Simulation summary

an N vacancy with added 2 H near the interface of SiO2 on the polar faces of GaN, 1.3 Å into the GaN from interface 1, the Ga face, (0001), of GaN against SiO2 | r2SCAN meta-GGA (remark: one site in one model; shallow levels aren't counted; the passivant doesn't stay bonded at the defect; the defect moves or rebonds away from this site; includes a wider rearrangement of the stack; its depth differs with its charge) | stable defect charge at E_F − E_V = 0, with E_V that of GaN 5 e | lowest-energy charge state with the Fermi level at the GaN CBM 1 e